dissociation CoI* → Co* + I* on Co/Si-terminated CoSi(100)
functional: rev-vdW-DF2
Co-I distance in the transition state (breaking bond): 4.50 Å
magnitude of the transition state's imaginary frequency (rigid slab): 26 cm-1
net Bader charge on the adsorbate in the transition state: -0.55 e
zero-point correction to the forward barrier: -0.01 eV